Computed values

With TASK, we obtain for a regular Si-Si bond with added H near the interface of SiO2 on Si0.5Ge0.5(001) strained to Si (1.6 Å into the Si0.5Ge0.5 from interface 1) (remark: one site in one model; a metastable level in HSE06; its depth differs with its charge; the same calculation in HSE06 missed its lab check) an energy of the +1/0 transition level relative to the valence-band edge of Si₀.₅Ge₀.₅ of 0.35 eV and an energy of the 0/-1 transition level relative to the valence-band edge of Si₀.₅Ge₀.₅ of 0.04 eV.